DFT results

AM05 gives NaCl-type rubidium bromide a computed band gap of 4.31 eV. Experimentally, it has a band gap of 7.7 eV (single crystal).